{"formula": "amorphous form of InGaZnO₄", "case": "Ga atom (with a share of the trapped electrons; neighbours O at 1.88, 1.91 and 2.15 Å; nearest metal Zn at 2.43 Å; 2.56 Å from the defect) at interstitial H (charge -1; as a hydroxyl; nearest metals In at 2.5 Å, Ga at 2.6 Å, Ga at 2.7 Å, In at 2.8 Å and Ga at 2.9 Å)", "xc": "LAK ΔSCF on r2SCAN geometries", "remark": "not checked against measurements; a learned potential made the glass; metals trap two of the electrons, and in HSE06 such forms are almost never as stable as charge +1; without the cell's charged background, about 0.2 eV higher per unit of positive charge", "ΔEB(Ga 2p) with respect to the pristine-film Ga average [eV]": -0.14}